Calculated properties

Within MACE-MPA-0 (machine-learned potential), a Rh-on-Mg substitution in pyrite-type MgO2 (substituted fraction x = 1/8) is found to have a ΔE_sub of 3.41 eV.